First-principles data

transition-state theory on optB88-vdW//r²SCAN+rVV10 (no better than guessing on published processes) run on bare Ru(0001) versus methylated amorphous SiO2 (a model of SiOCH), with 2.8 Si-CH3 and 1.4 OH per nm², initial uptake of RuO4 after the inhibitor acetylacetone (enol) (100 Pa; a full layer wherever it stays), precursor at 10 Pa (remark: r2SCAN+rVV10 missed its lab check on sticking probabilities; first steps on ideal surfaces, not a film's selectivity; one patch of a glass that a learned potential made; the slab may have a lower form; this approach missed its lab check on selectivity; uptake on Ru(0001) may be too high; uptake on SiOCH may be too low) finished: lg of the substrate-to-substrate uptake rate ratio, Ru(0001) divided by SiOCH, T = 150 °C = 12.0, lg of the substrate-to-substrate uptake rate ratio, Ru(0001) divided by SiOCH, T = 250 °C = 10.5, lg of the substrate-to-substrate uptake rate ratio, Ru(0001) divided by SiOCH, T = 350 °C = 9.5